| crystal | space group | system | method | remark | result |
|---|---|---|---|---|---|
| diamond-cubic Ge | Fd-3m | Sn on Ge's site next to interstitial F, at the measured lattice, charge +1, atom: Sn with 1 F at 2.08 Å and 3 Ge at 2.55 to 2.57 Å, part of the defect | HSE06 ΔSCF on r²SCAN geometries | such values missed their lab check, which had only other elements; one k-point can split like atoms by about 0.3 eV | Sn 3d BE shift referenced to the tin-on-germanium defect with charge 0 0.86 eV |
| wurtzite ZnO | - | pair made of an Ag atom occupying a Zn lattice site and a Sn atom occupying a Zn lattice site, charge +1, atom: Sn with 5 O at 1.97 to 2.11 Å, part of the defect | PBEsol ΔSCF on r²SCAN geometries | such values missed their lab check, which had only other elements | Sn 3d BE shift referenced to the tin-on-zinc defect with charge +2 -0.98 eV |